Sn4Au5(101) slab (space group I4/m, no. 87), 11.3 Å thick by WC → work function 4.35 eV
RhNi2Al3 (space group P4/mmm), (110) surface, 12.3 Å film by TM → work function 4.86 eV
Ga2PdSr(11-20) slab (space group R-3m, no. 166), 8.6 Å thick by r2SCAN → work function 3.42 eV
PtAuBi2 (space group R-3m), (11-20) surface, 6.0 Å film by HLE17 → work function 5.05 eV
Nb2CSe2, sheet by r2SCAN+SOC → work function 5.22 eV
TiW2NbO8 (space group Cmm2), (010) surface, 10.3 Å film by LDA → work function 4.34 eV
NiMoB2(001) slab (space group Pnma, no. 62), 4.5 Å thick by r2SCAN → work function 4.49 eV
YMg2As2(10-11) slab (space group P-3m1, no. 164), 13.1 Å thick by BEEF-vdW → work function 2.80 eV
Al5Cu(110) slab (space group Pmmm, no. 47), 6.7 Å thick by LDA → work function 4.18 eV
LaCuIrGe2 (space group I-4m2), (100) surface, 4.2 Å film by PBEsol → work function 3.85 eV
Hf6Sb2As(10-10) slab (space group P-62m, no. 189), 19.4 Å thick by r2SCAN → work function 4.01 eV
MoZr2Ge6(001) slab (space group C222, no. 21), 20.6 Å thick by PBEsol → work function 3.58 eV
KRh2P2 (space group I4/mmm), (101) surface, 7.4 Å film by vdW-DF-cx → work function 4.31 eV
ordered Sb2Se1.5Te1.5, neutral V_Sb defect (site 1 of 4) in a sheet, periodic cell with 20 atoms by PBEsol (remark: doubtful) → work function 4.53 eV
Nb2Pt2Se3STe4, sheet by WC (remark: doubtful) → work function 4.48 eV
VAu (space group P21/m), (010) surface, 4.1 Å film by PBEsol+D3(BJ)-ATM → work function 4.51 eV